Computed values

At the DFT-r2SCAN level, GeWO5 (001) in P4/n (on: cation) shows an energy of adsorption of H2O at a metal or metalloid ion site of -0.90 eV, an energy of adsorption of NH3 at a metal or metalloid ion site of -1.14 eV and a ΔΔE_ads(H2O − NH3) at a metal/metalloid ion site of 0.25 eV. According to DFT-r2SCAN, the (122) surface of CoGa5(BO3)6 in P-1 (on: cation) has an energy of adsorption of H2O at a metal or metalloid ion site of -1.67 eV, an energy of adsorption of NH3 at a metal or metalloid ion site of -2.23 eV and a ΔΔE_ads(H2O − NH3) at a metal/metalloid ion site of 0.56 eV. According to DFT-r2SCAN, TiWO5 (001) in P4/n (on: cation) has an energy of adsorption of H2O at a metal or metalloid ion site of -0.64 eV, an energy of adsorption of NH3 at a metal or metalloid ion site of -0.70 eV and a ΔΔE_ads(H2O − NH3) at a metal/metalloid ion site of 0.06 eV. According to r²SCAN+U, FeSn(BO3)2 (011) in R-3 (on: cation) has an energy of adsorption of H2O at a metal or metalloid ion site of -1.41 eV, an energy of adsorption of NH3 at a metal or metalloid ion site of -1.70 eV and a ΔΔE_ads(H2O − NH3) at a metal/metalloid ion site of 0.29 eV. According to DFT-r2SCAN, Ti7TcO16 (011) in C2/c (on: cation) has an energy of adsorption of H2O at a metal or metalloid ion site of -1.28 eV, an energy of adsorption of NH3 at a metal or metalloid ion site of -1.75 eV and a ΔΔE_ads(H2O − NH3) at a metal/metalloid ion site of 0.47 eV. According to DFT-r2SCAN, YRhMoO6 (10-12) in P-31c has an energy of adsorption of H2O at a metal or metalloid ion site of -1.58 eV, an energy of adsorption of NH3 at a metal or metalloid ion site of -1.71 eV and a ΔΔE_ads(H2O − NH3) at a metal/metalloid ion site of 0.13 eV. At the r²SCAN+U level, Cu3Cr2IrO6 (100) in C2/m (on: cation) shows an energy of adsorption of H2O at a metal or metalloid ion site of -1.30 eV, an energy of adsorption of NH3 at a metal or metalloid ion site of -1.89 eV and a ΔΔE_ads(H2O − NH3) at a metal/metalloid ion site of 0.59 eV. According to r²SCAN+U, the (100) surface of gamma′-V2O5 in Pnma (on: cation) has an energy of adsorption of H2O at a metal or metalloid ion site of -0.81 eV, an energy of adsorption of NH3 at a metal or metalloid ion site of -1.09 eV and a ΔΔE_ads(H2O − NH3) at a metal/metalloid ion site of 0.27 eV. At the DFT-r2SCAN level, Sr5Ga6O14 (101) in P2_1/c (remark: with the H2O split) shows an energy of adsorption of H2O at a metal or metalloid ion site of -2.04 eV. At the DFT-r2SCAN level, Cu3Ga2IrO6 (10-10) in P6_3/mcm (remark: with the H2O split) shows an energy of adsorption of H2O at a metal or metalloid ion site of -1.02 eV and a ΔΔE_ads(CO − H2O) at a metal/metalloid ion site of 0.54 eV. At the r²SCAN+U level, ScRhV2O8 (101) in C2/m (on: cation) shows an energy of adsorption of H2O at a metal or metalloid ion site of -1.79 eV, an energy of adsorption of NH3 at a metal or metalloid ion site of -2.39 eV and a ΔΔE_ads(H2O − NH3) at a metal/metalloid ion site of 0.60 eV. At the r²SCAN+U level, VMoO2 (010) in Pc shows an energy of adsorption of H2O at a metal or metalloid ion site of -1.02 eV, an energy of adsorption of NH3 at a metal or metalloid ion site of -1.13 eV and a ΔΔE_ads(H2O − NH3) at a metal/metalloid ion site of 0.11 eV. At the DFT-r2SCAN level, MnTi7O16 (20-1) in P2_1/m (on: cation) shows an energy of adsorption of H2O at a metal or metalloid ion site of -0.98 eV, an energy of adsorption of NH3 at a metal or metalloid ion site of -1.48 eV and a ΔΔE_ads(H2O − NH3) at a metal/metalloid ion site of 0.50 eV. At the r²SCAN+U level, the (001) surface of ZnFe2(SeO4)4 in P-1 (on: cation) shows an energy of adsorption of H2O at a metal or metalloid ion site of -0.82 eV, an energy of adsorption of NH3 at a metal or metalloid ion site of -1.43 eV and a ΔΔE_ads(H2O − NH3) at a metal/metalloid ion site of 0.60 eV. At the r²SCAN+U level, WO3 (021) in P2_12_12_1 (on: cation) shows an energy of adsorption of H2O at a metal or metalloid ion site of -1.31 eV, an energy of adsorption of NH3 at a metal or metalloid ion site of -1.71 eV and a ΔΔE_ads(H2O − NH3) at a metal/metalloid ion site of 0.39 eV. According to DFT-r2SCAN, the (001) surface of ScP5O14 in Pnma (on: cation) has an energy of adsorption of H2O at a metal or metalloid ion site of -1.27 eV, an energy of adsorption of NH3 at a metal or metalloid ion site of -1.57 eV and a ΔΔE_ads(H2O − NH3) at a metal/metalloid ion site of 0.30 eV. According to r²SCAN+U, the (100) surface of Cu2Ti3O7 in P-1 (on: cation) has an energy of adsorption of H2O at a metal or metalloid ion site of -0.98 eV, an energy of adsorption of NH3 at a metal or metalloid ion site of -1.28 eV and a ΔΔE_ads(H2O − NH3) at a metal/metalloid ion site of 0.31 eV. At the DFT-r2SCAN level, SrW2O7 (001) in P-1 (on: cation) shows an energy of adsorption of H2O at a metal or metalloid ion site of -0.52 eV and an energy of adsorption of NH3 at a metal or metalloid ion site of -0.89 eV. According to DFT-r2SCAN, Y2ScIrW2O12 (103) in P2_1 (on: cation) has an energy of adsorption of H2O at a metal or metalloid ion site of -1.81 eV, an energy of adsorption of NH3 at a metal or metalloid ion site of -2.32 eV and a ΔΔE_ads(H2O − NH3) at a metal/metalloid ion site of 0.52 eV. According to r²SCAN+U, the (010) surface of Y2HgMn4Te4O24 in P21/m has an energy of adsorption of H2O at a metal or metalloid ion site of -1.23 eV, an energy of adsorption of NH3 at a metal or metalloid ion site of -1.78 eV and a ΔΔE_ads(H2O − NH3) at a metal/metalloid ion site of 0.55 eV. At the r²SCAN+U level, the (010) surface of Li2GaTi2IrO8 in P212121 (on: cation) shows an energy of adsorption of H2O at a metal or metalloid ion site of -1.32 eV, an energy of adsorption of NH3 at a metal or metalloid ion site of -1.91 eV and a ΔΔE_ads(H2O − NH3) at a metal/metalloid ion site of 0.59 eV. At the DFT-r2SCAN level, Ca12CoMn3Zr16O48 (001) in P1 (on: cation) shows an energy of adsorption of H2O at a metal or metalloid ion site of -0.82 eV, an energy of adsorption of NH3 at a metal or metalloid ion site of -1.04 eV and a ΔΔE_ads(H2O − NH3) at a metal/metalloid ion site of 0.21 eV. At the DFT-r2SCAN level, PtHf7V8W4O48 (010) in P1 (on: cation) shows an energy of adsorption of H2O at a metal or metalloid ion site of -1.74 eV, an energy of adsorption of NH3 at a metal or metalloid ion site of -2.60 eV and a ΔΔE_ads(H2O − NH3) at a metal/metalloid ion site of 0.85 eV. According to r²SCAN+U, the (010) surface of IrVO4 in Cmcm (on: cation) has an energy of adsorption of H2O at a metal or metalloid ion site of -0.46 eV, an energy of adsorption of NH3 at a metal or metalloid ion site of -0.73 eV and a ΔΔE_ads(H2O − NH3) at a metal/metalloid ion site of 0.27 eV.